First-principles data

According to LC-ωPBE-D3(BJ)/SMD//B3LYP-D4, the oxidation of SiH2(SiH3)-SiH3 (a cluster analogue of silicon) at its Si-Si linkage by H2O2 plus NH3 in aqueous media (extra explicit H2O: 3, etchant: 1 M and preassociated, oxidation: multistep) (remark: this method missed its lab check) has a Gibbs free energy of the reactant complex relative to the separated reactants at 25 °C of 26.1 kJ mol⁻¹, a Gibbs energy of activation for TS1 measured from the separated reactants (Si-O formation and H transfer, 25 °C) of 67.3 kJ mol⁻¹, a free energy ΔG of the reaction intermediate referenced to infinitely separated reactants (adduct, 25 °C) of 63.0 kJ mol⁻¹, a relative Gibbs energy of TS2 at 25 °C (forming Si–O, breaking Si–Si and O–O, separated reactants = 0) of 106.4 kJ mol⁻¹ and a Gibbs free energy change from the separated reactants to the product complex at 25 °C of -454.0 kJ mol⁻¹.